DFT results

scheelite-type NdAsO₄; r2SCAN; energy of formation -2.57 eV/atom
Sr₂MgIrO₆ (I4/m, no. 87); r2SCAN; energy of formation -2.32 eV/atom
La₃Mg₄Cd₄ (R3̄m, no. 166); r2SCAN; net moment 0.00 μB/atom
Ni2MnF6 (P42/mnm); PBEsol; net moment 0.00 μB/atom